Calculated properties

La2Ir4GeSi3 (P-4m2), -3.6% biaxial strain in the (001) plane / HSE06 / calculated VBM–CBM gap: 0.00 eV
SnPbSi4CGe5 (R3), +2.4% biaxial strain in the (0001) plane / MGGAC / calculated VBM–CBM gap: 0.00 eV
Nb₄CrCuB₄ (P4/m, #83) / r2SCAN / calculated VBM–CBM gap: 0.00 eV
CaMnRuGe₂ (I-4m2, #119), spins up-up-down / PBEsol / calculated VBM–CBM gap: 0.00 eV